{"compound": "trigonal C3N3V2Zr4", "space_group": "P3m1", "system": "neutral C monovacancy (site 2 of 3), 36-atom supercell, referenced to the pure elements", "method": "r²SCAN", "remark": "doubtful", "E_f [eV]": 1.5}
{"compound": "tetragonal AlNaSi", "space_group": "P4/nmm", "system": "neutral Na monovacancy, 24-atom supercell, referenced to the pure elements", "method": "MS2", "remark": "doubtful: it includes the strain energy of another functional's geometry", "E_f [eV]": 1.2}
{"compound": "ZrNb2N3", "space_group": "R32", "system": "neutral C interstitial, 48-atom cell, from the pure elements", "method": "HSE", "remark": "doubtful: it includes the strain energy of another functional's geometry", "E_f [eV]": 4.5}
{"compound": "Y3Cu7Zn2", "space_group": "C2/m", "system": "neutral Y vacancy (16-fold site), 36-atom cell, from the pure elements", "method": "HSE", "remark": "doubtful: it includes the strain energy of another functional's geometry", "E_f [eV]": 1.2}